Crystal  Case  Functional  Remark  Result
cleavage of the Si–O bond by NH<sub>3</sub> in water for the SiF<sub>3</sub>-OSiH<sub>3</sub> cluster model of SiO<sub>2</sub>  3 additional explicit water molecules, 1 M etchant, associative mechanism  DLPNO-CCSD(T)/CBS//B3LYP-D4 plus ωB97M-V/SMD solvation  this method missed its lab check  relative Gibbs energy of the pre-reactive complex (25 °C, separated reactants as zero) 35.0 kJ mol⁻¹; Gibbs free energy at 25 °C of adduct intermediate Int1 referenced to the infinitely separated reactants 20.3 kJ mol⁻¹; ΔG(separated reactants → transition state 2) for forming the Si–N bond at 25 °C 43.8 kJ mol⁻¹; Gibbs free energy of the second intermediate (adduct) relative to the separated reactants at 25 °C 0.0 kJ mol⁻¹; Gibbs energy ΔG of transition state 3 (involving 2 hydrogen transfers) at 25 °C referenced to the reactants at infinite separation 33.4 kJ mol⁻¹; relative free energy ΔG of the adduct INT3 at 25 °C with the separated reactants as reference 22.2 kJ mol⁻¹
Ga(OH)<sub>2</sub>(H<sub>2</sub>O)–AsH<sub>2</sub> + H<sub>3</sub>O⁺(aq) (Ga–As acid hydrolysis, GaAs cluster model)  extra explicit H2O: 2, etchant: 1 mol/L, reaction type: hydrolysis  ωB97M-V/SMD//B3LYP-D4  this method missed its lab check; includes the metal's uptake of water; the metal may hold too few waters  relative Gibbs energy of the pre-reactive complex (25 °C, separated reactants as zero) -22.8 kJ mol⁻¹; Gibbs energy of the first transition state relative to the separated reactants (3 H transfers, 25 °C) 49.9 kJ/mol; G<sub>INT</sub> − ΣG(isolated reactants) at 25 °C for the intact-bond intermediate with nothing new on the metal apart from water 12.9 kJ mol⁻¹; ΔG of the product complex vs. separated reactants (25 °C) -1.6 kJ mol⁻¹
aqueous cleavage of the Ti-N bond of Ti(OOH)(OH)2-NHTi(OH)3 (a cluster model of titanium nitride in peroxide) by HO2⁻ (keeping its O-O bond)  3 additional explicit water molecules, 1 M etchant, pathway in which the metal first binds the incoming group  ωB97M-V/C-PCM//B3LYP-D4  this method missed its lab check; includes the metal's uptake of water; the metal may hold too few waters; forms with a further bridge, which can be much lower, were left out  relative Gibbs energy of the pre-reactive complex (25 °C, separated reactants as zero) -52.8 kJ mol⁻¹; ΔG(INT1) at 25 °C relative to separated reactants (scissile bond intact, incoming non-water ligand coordinated to the metal) -45.0 kJ mol⁻¹; G(TS2, 2 H transfers) − G(separated reactants) at 25 °C -18.3 kJ mol⁻¹; ΔG of the second intermediate vs. separated reactants (bond intact, new ligand other than H2O on the metal, 25 °C) -63.3 kJ mol⁻¹; G(TS3) − ΣG(isolated reactants) for Ti–O bond making with H transfer at 25 °C -47.4 kJ mol⁻¹; free energy of intermediate 3 with respect to the isolated reactants at 25 °C (bond not yet cleaved, metal bearing a new group other than water) -75.3 kJ mol⁻¹
hydrolytic cleavage of the Si–N bond in water, aided by H<sub>3</sub>PO<sub>4</sub>, at a Si(OH)-NH vertex of the otherwise H-capped Si<sub>4</sub>(NH)<sub>6</sub> cage used to model silicon nitride  3 additional explicit water molecules, 1 M etchant, associative mechanism  ωB97M-V/SMD//B3LYP-D4  this method missed its lab check  relative Gibbs energy of the pre-reactive complex (25 °C, separated reactants as zero) -11.5 kJ mol⁻¹; G<sub>rel</sub> of the 1st TS (forming Si–O bond, 25 °C, zero at separated reactants) 11.6 kJ mol⁻¹; Gibbs free energy at 25 °C of adduct intermediate Int1 referenced to the infinitely separated reactants -30.6 kJ mol⁻¹; G<sub>rel</sub> of the 2nd TS (H transfer, 25 °C, reference: reactants at infinite separation) -11.0 kJ mol⁻¹; Gibbs free energy of the second intermediate (adduct) relative to the separated reactants at 25 °C -41.0 kJ mol⁻¹; TS3 free energy referenced to the free reactants (Si-O bond making, 25 °C) 11.2 kJ mol⁻¹
cleavage of the Si–O bond by H<sub>2</sub>SO<sub>4</sub> in water for the Si(OH)<sub>3</sub>-OSiH<sub>3</sub> cluster model of SiO<sub>2</sub>  3 extra explicit H2O, [preassociated etchant] = 1 M, associative mechanism  LC-ωPBE-D3(BJ)/SMD//B3LYP-D4  this method missed its lab check  relative Gibbs energy of the pre-reactive complex (25 °C, separated reactants as zero) 12.9 kJ mol⁻¹; Gibbs free energy of the intermediate (adduct) relative to the separated reactants at 25 °C 62.6 kJ mol⁻¹; relative free energy of TS2 at 25 °C (Si-O cleavage, separated reactants taken as zero) 69.9 kJ mol⁻¹; ΔG of the product complex vs. separated reactants (25 °C) 38.5 kJ mol⁻¹
Ti-O bond-breaking step in wet etching of TiO<sub>2</sub> (modeled by the Ti(OH)<sub>3</sub>-OTi(OH)<sub>3</sub> cluster) by liquid water  extra explicit H2O: 3, medium: pure water, reaction: hydrolysis  r2SCAN-D4/SMD//B3LYP-D4  this method missed its lab check; includes the metal's uptake of water; the metal may hold too few waters; forms with a further bridge, which can be much lower, were left out  relative Gibbs energy of the pre-reactive complex (25 °C, separated reactants as zero) -6.4 kJ mol⁻¹; ΔG‡ (Ti–O cleavage, 25 °C, vs. separated reactants) 39.0 kJ mol⁻¹; ΔG of the product complex vs. separated reactants (25 °C) 25.4 kJ mol⁻¹
Sc(OH)<sub>2</sub>(H<sub>2</sub>O)–NHSc(OH)<sub>2</sub>(H<sub>2</sub>O) + H<sub>3</sub>O⁺(aq) (Sc–N acid hydrolysis, ScN cluster model)  extra explicit H2O: 3, etchant: 1 mol/L, reaction type: hydrolysis  ωB97M-V/C-PCM//B3LYP-D4  this method missed its lab check; includes the metal's uptake of water; the metal may hold too few waters; forms with a further bridge, which can be much lower, were left out  relative Gibbs energy of the pre-reactive complex (25 °C, separated reactants as zero) -132.2 kJ mol⁻¹; Gibbs energy of the transition state relative to the separated reactants (Sc-N breaks and H transfer, 25 °C) -64.0 kJ/mol; ΔG of the product complex vs. separated reactants (25 °C) -154.6 kJ mol⁻¹
cleavage of the Si–N bond of the silicon nitride cluster model Si(OH)<sub>3</sub>-NH<sub>2</sub> by H<sub>3</sub>PO<sub>4</sub> in aqueous solution  1 further explicit water, etchant at 1 mol/L, associative path  PBE0-D3(BJ)/SMD//B3LYP-D4  this method missed its lab check  relative Gibbs energy of the pre-reactive complex (25 °C, separated reactants as zero) -24.9 kJ mol⁻¹; G<sub>rel</sub> of the 1st TS (forming Si–O bond, 25 °C, zero at separated reactants) -9.1 kJ mol⁻¹; Gibbs free energy of the intermediate (adduct) relative to the separated reactants at 25 °C -41.4 kJ mol⁻¹; ΔG<sub>TS2</sub> (Si-N breaking + H transfer, T = 25 °C, relative to the free reactants) -16.1 kJ mol⁻¹; ΔG of the product complex vs. separated reactants (25 °C) -84.2 kJ mol⁻¹
cleavage of the Si–N bond of the silicon nitride cluster model Si(NH<sub>2</sub>)(OH)<sub>2</sub>-NHSiH<sub>3</sub> by HF in aqueous solution  3 additional explicit water molecules, 1 M etchant, associative mechanism  ωB97M-V/C-PCM//B3LYP-D4  this method missed its lab check  relative Gibbs energy of the pre-reactive complex (25 °C, separated reactants as zero) -0.2 kJ mol⁻¹; G<sub>rel</sub> of the 1st TS (forming Si–F bond, 25 °C, zero at separated reactants) 20.9 kJ mol⁻¹; Gibbs free energy at 25 °C of adduct intermediate Int1 referenced to the infinitely separated reactants -44.8 kJ mol⁻¹; Gibbs free energy of the second intermediate (adduct) relative to the separated reactants at 25 °C 15.8 kJ mol⁻¹; relative free energy ΔG of the adduct INT3 at 25 °C with the separated reactants as reference -4.1 kJ mol⁻¹; Gibbs free energy of the fourth transition state (Si-N bond cleavage) relative to the separated reactants at 25 °C 3.9 kJ mol⁻¹
the aqueous oxidation of the Si-Si bond of SiH3-SiH3 (a cluster model of silicon) by peracetic acid with HF  3 further explicit waters, etchant at 1 mol/L, its parts already together, one-step oxidation  ωB97M-V/SMD//B3LYP-D4  this method missed its lab check  relative Gibbs energy of the pre-reactive complex (25 °C, separated reactants as zero) 28.6 kJ mol⁻¹; Gibbs energy of the transition state relative to the separated reactants (2 Si-O bonds form, Si-Si breaks, O-O breaks and 4 H transfers, 25 °C) 120.9 kJ/mol; ΔG of the product complex vs. separated reactants (25 °C) -482.2 kJ mol⁻¹
aqueous cleavage of the B-N bond of B(OH)2-NHB(NH2)2 (a cluster model of boron nitride) by HF  3 additional explicit water molecules, 1 M etchant, associative mechanism  PBE0-D3(BJ)/SMD//B3LYP-D4  this method missed its lab check  relative Gibbs energy of the pre-reactive complex (25 °C, separated reactants as zero) 6.1 kJ mol⁻¹; G<sub>rel</sub> of the 1st TS (forming B–F bond, 25 °C, zero at separated reactants) 62.4 kJ mol⁻¹; Gibbs free energy of the intermediate (adduct) relative to the separated reactants at 25 °C -8.5 kJ mol⁻¹; relative free energy of TS2 at 25 °C (B-N cleavage, separated reactants taken as zero) 13.6 kJ mol⁻¹; ΔG of the product complex vs. separated reactants (25 °C) -13.5 kJ mol⁻¹
oxidative attack of aqueous HO<sub>2</sub>⁻ on the Ge–Si bond of the Ge(SiH<sub>3</sub>)(OH)<sub>2</sub>–SiH<sub>3</sub> cluster model of SiGe  microsolvated by 4 additional H2O, c(etchant) = 1 mol/L, oxidation in multiple steps  r2SCAN-D4/SMD//B3LYP-D4  this method missed its lab check  relative Gibbs energy of the pre-reactive complex (25 °C, separated reactants as zero) -1.5 kJ mol⁻¹; G<sub>rel</sub> of the 1st TS (forming Si–O bond, 25 °C, zero at separated reactants) 18.9 kJ mol⁻¹; intermediate Gibbs free energy w.r.t. reactants at infinite separation (unbroken bond, 25 °C) 5.7 kJ mol⁻¹; Gibbs energy of the second transition state relative to the separated reactants (Ge-O forms, Ge-Si breaks, O-O breaks and H transfer, 25 °C) -6.4 kJ/mol; ΔG of the product complex vs. separated reactants (25 °C) -458.8 kJ mol⁻¹
aqueous cleavage of the Ge-H bond of GeH(GeH3)2-H (a cluster model of germanium) by water (helped by NH3)  3 more waters included explicitly, 1 mol dm⁻³ etchant, proceeds directly with no adduct  r2SCAN-D4/SMD//B3LYP-D4  this method missed its lab check  relative Gibbs energy of the pre-reactive complex (25 °C, separated reactants as zero) 26.3 kJ mol⁻¹; Gibbs energy of activation Δ‡G from separated reactants (germanium–oxygen bond formation, germanium–hydrogen bond cleavage and hydrogen transfer, T = 25 °C) 128.1 kJ mol⁻¹; ΔG of the product complex vs. separated reactants (25 °C) 19.9 kJ mol⁻¹
oxidation of the Si–Si bond in the silicon cluster model Si(OH)<sub>3</sub>-SiH<sub>3</sub> by HO<sub>2</sub>⁻ in aqueous solution  microsolvated by 2 additional H2O, c(etchant) = 1 mol/L, oxidation in multiple steps  DLPNO-CCSD(T)/CBS//B3LYP-D4 plus ωB97M-V/SMD solvation  this method missed its lab check  relative Gibbs energy of the pre-reactive complex (25 °C, separated reactants as zero) -7.2 kJ mol⁻¹; G<sub>rel</sub> of the 1st TS (forming Si–O bond, 25 °C, zero at separated reactants) 16.0 kJ mol⁻¹; Gibbs free energy of the intermediate (adduct) relative to the separated reactants at 25 °C 1.3 kJ mol⁻¹; Gibbs free energy of TS2 (Si–O formation, Si–Si and O–O cleavage, H transfer) relative to the separated reactants at 25 °C 13.2 kJ mol⁻¹; ΔG of the product complex vs. separated reactants (25 °C) -562.7 kJ mol⁻¹
cleavage of the Zr–O bond by HBr in water for the Zr(OH)<sub>3</sub>-OZr(OH)<sub>3</sub> cluster model of ZrO<sub>2</sub>  3 extra explicit H2O, [preassociated etchant] = 1 M, via initial coordination of the entering group to the metal  ωB97M-V/C-PCM//B3LYP-D4  this method missed its lab check; includes the metal's uptake of water; the metal may hold too few waters; forms with a further bridge, which can be much lower, were left out  relative Gibbs energy of the pre-reactive complex (25 °C, separated reactants as zero) -133.0 kJ mol⁻¹; G<sub>rel</sub> of the 1st TS (forming Zr–Br bond, 25 °C, zero at separated reactants) -113.7 kJ mol⁻¹; G(intermediate) − G(separated reactants) at 25 °C (bond intact, new non-aqua ligand on the metal) -167.9 kJ mol⁻¹; relative free energy of TS2 at 25 °C (Zr-O cleavage, separated reactants taken as zero) -107.6 kJ mol⁻¹; ΔG of the product complex vs. separated reactants (25 °C) -123.6 kJ mol⁻¹
H<sub>3</sub>PO<sub>4</sub>-mediated splitting of the Hf–O bond in the HfF<sub>3</sub>-OSi(OH)<sub>3</sub> cluster model of hafnium silicate in aqueous media  3 additional explicit water molecules, 1 M etchant, pathway in which the metal first binds the incoming group  r2SCAN-D4/SMD//B3LYP-D4  this method missed its lab check; includes the metal's uptake of water; the metal may hold too few waters; forms with a further bridge, which can be much lower, were left out  relative Gibbs energy of the pre-reactive complex (25 °C, separated reactants as zero) -84.4 kJ mol⁻¹; ΔG(INT1) at 25 °C relative to separated reactants (scissile bond intact, incoming non-water ligand coordinated to the metal) -48.9 kJ mol⁻¹; ΔG of the second intermediate vs. separated reactants (bond intact, new ligand other than H2O on the metal, 25 °C) -103.2 kJ mol⁻¹; ΔG(separated reactants → H-transfer TS3) at 25 °C -90.6 kJ mol⁻¹; free energy of intermediate 3 with respect to the isolated reactants at 25 °C (bond not yet cleaved, metal bearing a new group other than water) -92.5 kJ mol⁻¹; ΔG of the product complex vs. separated reactants (25 °C) -99.8 kJ mol⁻¹
the aqueous cleavage of the Si-Si bond of SiH2(OH)-SiH(SiH3)2 (a cluster model of silicon) by HF  3 further explicit waters, etchant at 1 mol/L, associative path  r2SCAN-D4/SMD//B3LYP-D4  this method missed its lab check  relative Gibbs energy of the pre-reactive complex (25 °C, separated reactants as zero) 17.4 kJ mol⁻¹; relative Gibbs energy of TS1 (Si-F bond forming and H transfer, 25 °C, separated reactants taken as zero) 52.3 kJ mol⁻¹; Gibbs free energy at 25 °C of adduct intermediate Int1 referenced to the infinitely separated reactants 42.5 kJ mol⁻¹; G<sub>rel</sub> of the second TS (Si–Si bond rupture, 25 °C, zero at the isolated reactants) 67.9 kJ mol⁻¹; ΔG of the second intermediate vs. separated reactants (bond broken, new group bound to the center, 25 °C) 46.8 kJ mol⁻¹; Gibbs energy ΔG of transition state 3 (involving 3 hydrogen transfers) at 25 °C referenced to the reactants at infinite separation 44.0 kJ mol⁻¹
cleavage of the Si–Ge bond by HF in water for the Si(GeH<sub>3</sub>)<sub>2</sub>F-GeH<sub>3</sub> cluster model of SiGe  3 additional explicit water molecules, 1 M etchant, associative mechanism  ωB97M-V/SMD//B3LYP-D4  this method missed its lab check  relative Gibbs energy of the pre-reactive complex (25 °C, separated reactants as zero) 28.2 kJ mol⁻¹; G(TS1) − ΣG(isolated reactants) at 25 °C (Si–F bond formation and 2 H transfers) 36.3 kJ mol⁻¹; Gibbs free energy of the intermediate (adduct) relative to the separated reactants at 25 °C 27.8 kJ mol⁻¹; ΔG<sub>TS2</sub> (Si-Ge breaking + H transfer, T = 25 °C, relative to the free reactants) 77.3 kJ mol⁻¹; ΔG of the product complex vs. separated reactants (25 °C) -63.2 kJ mol⁻¹
F⁻ attack on a SiH(SiH<sub>3</sub>)<sub>2</sub>-GeH<sub>3</sub> cluster representing SiGe with Si–Ge bond rupture in aqueous medium  3 additional explicit water molecules, 1 M etchant, associative mechanism  r2SCAN-D4/SMD//B3LYP-D4  this method missed its lab check  relative Gibbs energy of the pre-reactive complex (25 °C, separated reactants as zero) 32.8 kJ mol⁻¹; G<sub>rel</sub> of the 1st TS (forming Si–F bond, 25 °C, zero at separated reactants) 55.6 kJ mol⁻¹; Gibbs free energy at 25 °C of adduct intermediate Int1 referenced to the infinitely separated reactants 50.7 kJ mol⁻¹; ΔG of the second intermediate vs. separated reactants (bond broken, new group bound to the center, 25 °C) 82.4 kJ mol⁻¹; G(TS3) − ΣG(isolated reactants) for Si–O bond making with H transfer at 25 °C 89.3 kJ mol⁻¹; ΔG of the product complex vs. separated reactants (25 °C) 8.5 kJ mol⁻¹
wet-etch step in which aqueous F⁻ breaks the Si-Cl bond of SiH(SiH<sub>3</sub>)<sub>2</sub>-Cl (a model cluster for silicon previously etched with a halogen)  3 additional explicit water molecules, 1 M etchant, associative mechanism  ωB97M-V/SMD//B3LYP-D4  this method missed its lab check  relative Gibbs energy of the pre-reactive complex (25 °C, separated reactants as zero) 31.2 kJ mol⁻¹; Gibbs free energy of the intermediate (adduct) relative to the separated reactants at 25 °C -31.6 kJ mol⁻¹; ΔG of the product complex vs. separated reactants (25 °C) -35.9 kJ mol⁻¹
Si-Si scission by H2O(l) (Si model cluster: SiH<sub>2</sub>F-SiH<sub>3</sub>)  3 additional explicit water molecules, pure water, associative mechanism  PBE0-D3(BJ)/SMD//B3LYP-D4  this method missed its lab check  relative Gibbs energy of the pre-reactive complex (25 °C, separated reactants as zero) 17.3 kJ mol⁻¹; Gibbs free energy at 25 °C of adduct intermediate Int1 referenced to the infinitely separated reactants 62.0 kJ mol⁻¹; ΔG of the second intermediate vs. separated reactants (bond broken, new group bound to the center, 25 °C) 75.4 kJ mol⁻¹; Gibbs energy ΔG of transition state 3 (involving 3 hydrogen transfers) at 25 °C referenced to the reactants at infinite separation 75.0 kJ mol⁻¹; ΔG of the product complex vs. separated reactants (25 °C) -76.6 kJ mol⁻¹
Si–H bond-breaking reaction of the model silicon cluster SiH(SiH<sub>3</sub>)<sub>2</sub>-H with HF<sub>2</sub>⁻ in water  2 additional explicit water molecules, 1 M etchant, associative mechanism  DLPNO-CCSD(T)/CBS//B3LYP-D4 plus ωB97M-V/SMD solvation  this method missed its lab check  relative Gibbs energy of the pre-reactive complex (25 °C, separated reactants as zero) 31.7 kJ mol⁻¹; G<sub>rel</sub> of the 1st TS (forming Si–F bond, 25 °C, zero at separated reactants) 81.3 kJ mol⁻¹; Gibbs free energy of the intermediate (adduct) relative to the separated reactants at 25 °C 72.3 kJ mol⁻¹; ΔG(separated reactants → TS2) for Si–H bond cleavage with transfer of H at 25 °C 88.4 kJ mol⁻¹; ΔG of the product complex vs. separated reactants (25 °C) -43.3 kJ mol⁻¹
the aqueous cleavage of the Ge-H bond of GeH(GeH3)(OH)-H (a cluster model of germanium) by HF2⁻  3 further explicit waters, etchant at 1 mol/L, direct path with no adduct  r2SCAN-D4/SMD//B3LYP-D4  this method missed its lab check  relative Gibbs energy of the pre-reactive complex (25 °C, separated reactants as zero) 14.3 kJ mol⁻¹; Gibbs energy of activation Δ‡G from separated reactants (germanium–fluorine bond formation, germanium–hydrogen bond cleavage and hydrogen transfer, T = 25 °C) 99.3 kJ mol⁻¹; ΔG of the product complex vs. separated reactants (25 °C) -12.5 kJ mol⁻¹
aqueous cleavage of the Si-Si bond of SiH3-SiH3 (a cluster model of silicon) by acid hydrolysis with H3O⁺  3 more waters included explicitly, 1 mol dm⁻³ etchant, proceeds directly with no adduct  DLPNO-CCSD(T)/CBS//B3LYP-D4 plus ωB97M-V/SMD solvation  this method missed its lab check; probably too high, as the hydronium must stay beside the bond  relative Gibbs energy of the pre-reactive complex (25 °C, separated reactants as zero) 34.9 kJ mol⁻¹; transition-state free energy relative to infinitely separated reactants at 25 °C (Si–O bond forms as Si–Si bond breaks, with 2 H transfers) 184.8 kJ mol⁻¹; ΔG of the product complex vs. separated reactants (25 °C) -25.7 kJ mol⁻¹
the aqueous cleavage of the Si-N bond of Si(OSiH3)3-NHSiH3 (a cluster model of silicon oxynitride) by HF with H3O⁺  3 further explicit waters, etchant at 1 mol/L, its parts already together, associative path  PBE0-D3(BJ)/SMD//B3LYP-D4  this method missed its lab check  relative Gibbs energy of the pre-reactive complex (25 °C, separated reactants as zero) 21.4 kJ mol⁻¹; G(TS1) − ΣG(isolated reactants) at 25 °C (Si–F bond formation and 2 H transfers) 42.7 kJ mol⁻¹; Gibbs free energy of the intermediate (adduct) relative to the separated reactants at 25 °C 0.0 kJ mol⁻¹; relative free energy of TS2 at 25 °C (Si-N cleavage, separated reactants taken as zero) 12.9 kJ mol⁻¹; ΔG of the product complex vs. separated reactants (25 °C) -38.7 kJ mol⁻¹
the aqueous cleavage of the Zr-O bond of Zr(OH)3-OZr(OH)3 (a cluster model of ZrO2) by H3PO4  3 further explicit waters, etchant at 1 mol/L, a path on which the metal first binds the new group  ωB97M-V/SMD//B3LYP-D4  this method missed its lab check; includes the metal's uptake of water; the metal may hold too few waters; forms with a further bridge, which can be much lower, were left out  relative Gibbs energy of the pre-reactive complex (25 °C, separated reactants as zero) -84.4 kJ mol⁻¹; G<sub>rel</sub> of the 1st TS (forming Zr–O bond, 25 °C, zero at separated reactants) -75.0 kJ mol⁻¹; ΔG(INT1) at 25 °C relative to separated reactants (scissile bond intact, incoming non-water ligand coordinated to the metal) -126.1 kJ mol⁻¹; ΔG(separated reactants → transition state 2) for forming the Zr–O bond at 25 °C -77.7 kJ mol⁻¹; ΔG of the second intermediate vs. separated reactants (bond intact, new ligand other than H2O on the metal, 25 °C) -113.8 kJ mol⁻¹; Gibbs energy ΔG of transition state 3 (involving 2 hydrogen transfers) at 25 °C referenced to the reactants at infinite separation -69.4 kJ mol⁻¹
aqueous-phase rupture of the Ge–O linkage in Ge(OH)<sub>3</sub>-OSi(OH)<sub>3</sub>, a cluster mimicking the oxide on SiGe, by the OH⁻ anion  3 additional explicit water molecules, 1 M etchant, associative mechanism  ωB97M-V/SMD//B3LYP-D4  this method missed its lab check  relative Gibbs energy of the pre-reactive complex (25 °C, separated reactants as zero) -27.5 kJ mol⁻¹; relative Gibbs energy of TS1 (Ge-O bond forming and H transfer, 25 °C, separated reactants taken as zero) -13.0 kJ mol⁻¹; Gibbs free energy of the intermediate (adduct) relative to the separated reactants at 25 °C -38.0 kJ mol⁻¹; relative free energy of TS2 at 25 °C (Ge-O cleavage, separated reactants taken as zero) -6.6 kJ mol⁻¹; ΔG of the product complex vs. separated reactants (25 °C) -17.3 kJ mol⁻¹
Si(NH<sub>2</sub>)<sub>2</sub>(OH)-NHSiH<sub>3</sub> + N(CH<sub>3</sub>)<sub>4</sub>⁺/OH⁻ reaction in water (Si–N cleavage, silicon nitride cluster model)  3 extra explicit H2O, [preassociated etchant] = 1 M, associative mechanism  ωB97M-V/SMD//B3LYP-D4  this method missed its lab check  relative Gibbs energy of the pre-reactive complex (25 °C, separated reactants as zero) -4.3 kJ mol⁻¹; G<sub>rel</sub> of the 1st TS (forming Si–O bond, 25 °C, zero at separated reactants) 53.4 kJ mol⁻¹; Gibbs free energy at 25 °C of adduct intermediate Int1 referenced to the infinitely separated reactants 23.6 kJ mol⁻¹; G<sub>rel</sub> of the 2nd TS (H transfer, 25 °C, reference: reactants at infinite separation) 54.3 kJ mol⁻¹; Gibbs free energy of the second intermediate (adduct) relative to the separated reactants at 25 °C 44.6 kJ mol⁻¹; free energy of the third transition state (Si-N bond breaking) with respect to the isolated reactants at 25 °C 44.7 kJ mol⁻¹
wet-etch reaction in which HCl in water breaks the Si-Si bond of silicon modeled as a Si(SiH<sub>3</sub>)<sub>2</sub>(OH)-SiH<sub>3</sub> cluster  with 3 extra waters treated explicitly, 1 mol L⁻¹ preassembled etchant, direct pathway involving no adduct  ωB97M-V/SMD//B3LYP-D4  this method missed its lab check  relative Gibbs energy of the pre-reactive complex (25 °C, separated reactants as zero) 14.1 kJ mol⁻¹; transition-state free energy relative to infinitely separated reactants at 25 °C (Si–Cl bond forms as Si–Si bond breaks, with 2 H transfers) 120.3 kJ mol⁻¹; ΔG of the product complex vs. separated reactants (25 °C) -56.7 kJ mol⁻¹
aqueous cleavage of the Si-O bond of Si(OH)3-OH by HF with H3PO4  3 extra explicit H2O, [preassociated etchant] = 1 M, associative mechanism  r2SCAN-D4/SMD//B3LYP-D4  this method missed its lab check  relative Gibbs energy of the pre-reactive complex (25 °C, separated reactants as zero) 11.6 kJ mol⁻¹; relative Gibbs energy of TS1 (Si-F bond forming and H transfer, 25 °C, separated reactants taken as zero) 48.5 kJ mol⁻¹; Gibbs free energy at 25 °C of adduct intermediate Int1 referenced to the infinitely separated reactants 22.1 kJ mol⁻¹; Gibbs free energy of the second intermediate (adduct) relative to the separated reactants at 25 °C 14.8 kJ mol⁻¹; free energy of the third transition state (Si-O bond breaking) with respect to the isolated reactants at 25 °C 22.7 kJ mol⁻¹; ΔG of the product complex vs. separated reactants (25 °C) -9.8 kJ mol⁻¹
aqueous cleavage of the Si-O bond of SiF3-OSi(CH3)3 (a cluster model of a silylated oxide or low-k film) by HF with H3O⁺  3 extra explicit H2O, [preassociated etchant] = 1 M, associative mechanism  ωB97M-V/SMD//B3LYP-D4  this method missed its lab check  relative Gibbs energy of the pre-reactive complex (25 °C, separated reactants as zero) 33.8 kJ mol⁻¹; relative Gibbs energy of TS1 (Si-F bond forming and H transfer, 25 °C, separated reactants taken as zero) 53.8 kJ mol⁻¹; Gibbs free energy at 25 °C of adduct intermediate Int1 referenced to the infinitely separated reactants 32.0 kJ mol⁻¹; G<sub>rel</sub> of the 2nd TS (H transfer, 25 °C, reference: reactants at infinite separation) 32.2 kJ mol⁻¹; Gibbs free energy of the second intermediate (adduct) relative to the separated reactants at 25 °C 22.4 kJ mol⁻¹; TS3 free energy referenced to the free reactants (Si-O bond making, 25 °C) 30.6 kJ mol⁻¹
the aqueous cleavage of the Si-H bond of SiH3-H by OH⁻  3 further explicit waters, etchant at 1 mol/L, associative path  ωB97M-V/SMD//B3LYP-D4  this method missed its lab check  relative Gibbs energy of the pre-reactive complex (25 °C, separated reactants as zero) 27.6 kJ mol⁻¹; G<sub>rel</sub> of the 1st TS (forming Si–O bond, 25 °C, zero at separated reactants) 51.2 kJ mol⁻¹; Gibbs free energy at 25 °C of adduct intermediate Int1 referenced to the infinitely separated reactants 36.5 kJ mol⁻¹; relative free energy of TS2 at 25 °C (Si-H cleavage, separated reactants taken as zero) 65.7 kJ mol⁻¹; ΔG of the second intermediate vs. separated reactants (bond broken, new group bound to the center, 25 °C) 45.2 kJ mol⁻¹; ΔG(separated reactants → H-transfer TS3) at 25 °C 47.7 kJ mol⁻¹